First-principles data

r2SCAN with semicore states gives an In atom (bonded to 6 O at 2.09 to 2.29 Å) in amorphous InGaZnO4 of low density (5.53 g/cm³) (defect-free, quenched sample 3) (remark: such values missed their lab check, which had only other elements; a learned potential made the glass) a ¹¹⁵In NQCC (C_Q) of -240 MHz.